Calculated properties

DFT-PBEsol predicts that Sc substituting for Al (site 2 of 2) in GaAlN2 [P3m1] (1 in 8) has a substitutional energy of 0.04 eV.